Mo2NbTaP4 (space group No. 25) by PET-OMAD-S (machine-learned potential) => lowest optical phonon at the zone centre (negative if imaginary) 110.6 cm⁻¹
brownmillerite Sr2In2O5 (space group Ima2), -2.4% biaxial strain in the (100) plane by r2SCAN => lowest optical phonon at the zone centre (negative if imaginary) 40.86 cm⁻¹, mean electronic relative permittivity 3.850, long-wavelength refractive index (mean over directions) 1.962
RbScIn2I6 (space group R3) by r2SCAN => lowest optical phonon at the zone centre (negative if imaginary) 25.28 cm⁻¹, mean electronic relative permittivity 4.453, long-wavelength refractive index (mean over directions) 2.110
Hg2ZnCdSTe3 (space group No. 38) by vdW-DF2 => lowest optical phonon at the zone centre (negative if imaginary) 10.67 cm⁻¹